Calculated properties

Crystal; Symmetry; Case; Theory; Remark; Result; lab value
Co2RhAl3; Cmmm; same cell size and shape as Ru2RhAl3; HISS+SOC; -; DOS near EF (about ±0.2 eV) 0.174 states/eV per atom; -
L12 MnNi3; -; uniaxial strain ε = -2% along [001]; DFT (LDA); -; "DOS near EF (about ±0.2 eV) 1.324 states/eV per atom; average electron speed at the Fermi level 2.124 10⁵ m/s; near-EF spin polarization 17.52 %; maximum spin magnetic moment on a single atom 3.035 Bohr magnetons"; unstrained MnNi3 (Cu3Au type, ordered, Pm-3m): ordered moment = 3.18 μB (for Mn, 298 K, neutron diffraction)
HfCuSn; P63mc; uniaxial strain ε = -2% along [1-100]; DFT-HSE06; -; "DOS near EF (about ±0.2 eV) 0.247 states/eV per atom; strain energy 4.145 meV atom⁻¹; uniaxial stress (tension positive) -3.579 GPa"; -
SrCd3Ga; I4mm; -; DFT-r2SCAN; -; DOS near EF (about ±0.2 eV) 0.435 states/eV per atom; -
CaCu2O3; Cmmm; -; r²SCAN+rVV10; -; DOS near EF (about ±0.2 eV) 0.325 states/eV per atom; -
Ga2NAs; P3m1; ε_biax = +0.5% in the (0001) plane; DFT-r2SCAN; -; "DOS near EF (about ±0.2 eV) 0.109 states/eV per atom; directionally averaged bare plasma frequency 2.296 eV; in-plane Drude plasma frequency 2.531 eV; free-carrier plasma energy in the c direction 1.733 eV; direction-averaged ρλ 53.09 10⁻¹⁶ Ω m²; bulk resistivity × MFP, basal plane 42.28 10⁻¹⁶ Ω m²"; -
Hf4ZnGaN2; P-6m2; -; DFT-HSE06; -; DOS near EF (about ±0.2 eV) 0.241 states/eV per atom; -
ordered PdGe0.2Si0.8; P4/mmm; -; DFT-PBEsol; doubtful; DOS near EF (about ±0.2 eV) 0.351 states/eV per atom; -
AuNi3; Pm-3m; -; DFT-PBEsol; -; "DOS near EF (about ±0.2 eV) 1.679 states/eV per atom; average electron speed at the Fermi level 1.950 10⁵ m/s; near-EF spin polarization -77.88 %; arithmetic mean of the Voigt and Reuss shear moduli 82.71 GPa; modulus of elasticity (Hill average) 219.6 GPa; elastic modulus C11 281.8 GPa"; -
Nb3Mo3SnGe; R3; -; DFT-HSE06; -; DOS near EF (about ±0.2 eV) 0.295 states/eV per atom; -
Cs2SrPbBi2; P-4m2; -; DFT-r2SCAN; -; DOS near EF (about ±0.2 eV) 0.232 states/eV per atom; -
HfTi4Mn; C2/m; ε_biax = -1.2% in the (001) plane; DFT-r2SCAN; -; "DOS near EF (about ±0.2 eV) 0.734 states/eV per atom; strain energy 3.977 meV atom⁻¹; mean in-plane stress σ∥ (positive = tensile) -3.275 GPa"; -